{"formula": "Co2As (cobalt arsenide)", "sg": "Amm2", "xc": "r2SCAN", "largest atom-resolved magnetic moment [μB]": 1.62, "μ_0M_s [T]": 0.00, "unsigned degree of spin polarisation at EF [%]": 0.00, "energy by which FM order is favored over the best competing order [meV per magnetic atom]": -15}